{"formula": "rhombohedral antimony triiodide", "case": "isolated sheet, 1 layer thick", "xc": "DFT (LDA)", "CBM effective mass [m₀]": 0.41}
{"formula": "InAl₂GaSb₄", "sg": "Pmm2, no. 25", "xc": "DFT-PBE", "B_0 [GPa]": 45}
{"formula": "TaW₆(001) slab", "sg": "C2/m, no. 12", "case": "thickness t = 7.0 Å", "xc": "DFT (r2SCAN)", "electronic DOS in a window of about ±0.2 eV centered on the Fermi energy [states/eV per atom]": 0.692}
{"formula": "W₃MoSi₈", "sg": "C2/m, no. 12", "case": "Ga_Si (site 1 of 3), 1/24 substitution", "xc": "DFT-PBE", "ΔE_sub [eV]": 0.58}
{"formula": "CuZnSn", "sg": "Fmmm", "case": "(110) surface, 6.8 Å film", "xc": "PET-MAD-S 1.6 (machine-learned potential)", "surface energy per unit area [J m-2]": 0.83}
{"formula": "TiTaSi₄", "sg": "C2, no. 5", "case": "Zr_Ti, 1/5 substitution", "xc": "DFT-PBEsol", "ΔE_sub [eV]": 0.01}
{"formula": "NbNiSi", "sg": "F4̄3m, no. 216", "xc": "MACE-MPA-0 (machine-learned potential)", "mean atomic volume [A^3/atom]": 15.1}
{"formula": "Sn4GeSeTe4", "sg": "R3m", "case": "(11-20) surface, 8.7 Å film", "xc": "DFT (r2SCAN)", "ionisation energy [eV]": 4.81}
{"formula": "L12 NbZn3", "sg": "Pm-3m", "xc": "DFT-PBEsol", "remark": "doubtful: it includes the strain energy of another functional's geometry", "ΔH_f [eV per atom]": -0.16}
{"formula": "Janus SnSSe", "sg": "P3m1", "case": "sheet, 2 layers", "xc": "DFT (LDA)", "remark": "doubtful", "ionisation energy [eV]": 6.06}
{"formula": "BaGa₂As₂(010) slab", "sg": "P2₁/c, no. 14", "case": "thickness t = 4.9 Å", "xc": "PET-MAD-S 1.6 (machine-learned potential)", "surface energy per unit area [J m-2]": 0.71}
{"formula": "titanium dioxide-II", "sg": "Pbcn, no. 60", "xc": "SCAN", "computed min. direct gap [eV]": 3.014, "measured": "TiO2 (anatase, I41/amd): smallest direct gap 3.5 eV"}
{"formula": "MgSn5O6", "sg": "Pm", "case": "sheet, 1 layer", "xc": "HSE06@PBE", "computed energy gap [eV]": 3.59}
{"formula": "PdAgCuIn", "sg": "P3m1, no. 156", "xc": "PET-OMat-S (machine-learned potential)", "Voigt–Reuss–Hill shear modulus [GPa]": 23.93, "VRH Young's modulus [GPa]": 66.00, "elastic stiffness coefficient c11 [GPa]": 102.1, "elastic stiffness coefficient c12 [GPa]": 72.20, "elastic stiffness coefficient c13 [GPa]": 85.91, "elastic stiffness coefficient c33 [GPa]": 163.5}
{"formula": "rock-salt scandium nitride", "case": "V_Sc⁰, supercell size: 32 atoms", "xc": "DFT (LDA)", "maximum atom-resolved spin moment [μ_B]": 0.128}
{"formula": "marcasite-type iron diselenide", "sg": "Pnnm, no. 58", "case": "Cuᵢ⁰, supercell size: 24 atoms, chemical potential limit: Fe-rich", "xc": "DFT-PBE", "remark": "doubtful", "defect formation enthalpy ΔH_f [eV]": 2.25}